Calculated properties

formula; space group; case; functional; calculated electronic band gap [eV]; experiment
nitratine (NaNO₃); R3̄c; +0.75% (0001) biaxial strain; HSE06@PBE; 5.20; -
ordered Hf₀.₅Ti₀.₅O₂; P4̄2₁m; +0.5% uniaxial strain parallel to [100]; B3LYP; 4.02; Hf0.5Ti0.5O2 (orthorhombic, Pbcn): optical gap = 3.42 eV (film, as deposited, indirect allowed transition, XPS Hf:Ti 0.48:0.52, optical absorption)